First-principles data

Q: What does rev-vdW-DF2 give for atomic H coadsorbed with a pre-existing C adlayer (11.4 atoms nm⁻²) on Al-terminated Al3Ti(110) (in-plane cell area 1.4 nm²) (remark: the surface itself rearranges; may include a further rebuilding of the surface)?
A: The shortest H-Al distance (adsorbate H, surface Al) is 1.77 Å.

Task: estimate the rev-vdW-DF2 result for atomic H adsorbed on Al-terminated RuAl(100) precovered with 2.5 Me-amd per nm² (1.61 nm² cell, Me-amd: N,N'-dimethylacetamidinate).
Answer: shortest H-Al distance (adsorbate H, surface Al) 1.65 Å